SiCl$_2$F$_2$ adsorbate on the Si-terminated (021) surface of ZrSi$_2$ (axis setting c < a < b)
functional: detailed balance with unit sticking on optB88-vdW//rev-vdW-DF2
remark: the same calculation in rev-vdW-DF2 missed its lab check on binding energies
log₁₀ of the desorption rate coefficient in s⁻¹ at 200 °C: 12.4
log₁₀ of the desorption rate coefficient in s⁻¹ at 300 °C: 13.0
log₁₀ of the desorption rate coefficient in s⁻¹ at 400 °C: 13.3